S on N's site in Ba2MgC6O6N6 [R-3] (in equilibrium with the phases into which the crystal would decompose) was studied in r2SCAN with HSE06 band edges (remark: further charges may be stable), where its E$_{form}$ (E$_{F}$ at midgap) equals 3.09 eV. A Mg substitutional on La ($\mathrm{Mg_{La}}$) in C-type La$_{2}$O$_{3}$ (site 8a at 0 0 0, in the growth that favours it most) was studied in r2SCAN with HSE06 band edges, where its E$_{form}$ at the VBM (q = +2) equals 1.16 eV, its E$_{form}$ at the VBM (q = +1) equals 1.86 eV, its E$_{form}$ at the VBM (q = 0) equals 3.19 eV and its E$_{form}$ at the VBM (q = -1) equals 4.18 eV. Within HSE06, La on Ba's site in BaCa5Te6 [C2/m] (remark: further charges may be stable) is found to have a (0/+1) level relative to the valence band maximum of 2.22 eV and a donor ionization energy (0/+1) of 0.04 eV. Within r2SCAN with HSE06 band edges, a La substitutional on Sr ($\mathrm{La_{Sr}}$) in O4 Sr2 Zr1 [Pbam] (remark: further charges may be stable) is found to have a spectral width of the emission at T = 300 K (h⁺ capture, initial q = 0) of 0.63 eV. Within r2SCAN, the (10-14) surface of AgRuO3 [R-3] (ending in O over O and RuO) is found to have a calculated surface bandgap E$_{g}$ of 0.46 eV. Within r2SCAN+rVV10 with HSE06 band edges, interstitial H ($\mathrm{H_{i}}$) in I3 Rh1 Te6 [R-3c] (in the growth that favours it most) is found to have an E$_{form}$ at the VBM (q = +1) of 0.82 eV, an E$_{form}$ at the VBM (q = 0) of 1.84 eV and an E$_{form}$ at the VBM (q = -1) of 2.86 eV. Within r2SCAN, the B-vacancy pair ($\mathrm{B_{C}}$–$\mathrm{V_{C}}$) in 4H-SiC is found to have a binding energy of the complex (positive means attraction) for ($\mathrm{B_{C}}$–$\mathrm{V_{C}}$)$^{•}$ formed from $\mathrm{B_{C}}$′ + $\mathrm{V_{C}}^{••}$ of 1.15 eV, a binding energy of the complex (positive means attraction) for ($\mathrm{B_{C}}$–$\mathrm{V_{C}}$)$^{×}$ formed from $\mathrm{B_{C}}$′ + $\mathrm{V_{C}}^{•}$ of 0.86 eV and a binding energy of the complex (positive means attraction) for ($\mathrm{B_{C}}$–$\mathrm{V_{C}}$)′ formed from $\mathrm{B_{C}}$′ + $\mathrm{V_{C}}^{×}$ of 0.62 eV. Within HSE06, Cl1 Lu1 O4 W1 (111) [P-1] (LuO-terminated, with OCl beneath, from the bulk band edges) is found to have an ionisation energy of 7.62 eV. Within r2SCAN, the neutral Si vacancy ($\mathrm{V_{Si}}$) in orthorhombic Bi$_{2}$SiO$_{5}$ [Cmc2$_{1}$] (Si-rich) is found to have a formation energy E$_{f}$ of 10.80 eV. Ba2 Co1 La2 O12 Te2 (01-15) [R-3] (LaO$_{2}$-terminated, with Ba beneath, from the bulk band edges) was studied in r2SCAN+U, where its ionisation energy equals 4.98 eV. Within r2SCAN with HSE06 band edges, interstitial H in ZnAl2GeN4 [I-42m] (in the growth that favours it most) is found to have an E$_{form}$ (E$_{F}$ at midgap) of 1.63 eV. α-VO(SO$_{4}$) was studied in r2SCAN+U+rVV10, where its shortest S–O bond length equals 1.48 angstrom and its shortest V–O bond length equals 1.60 angstrom.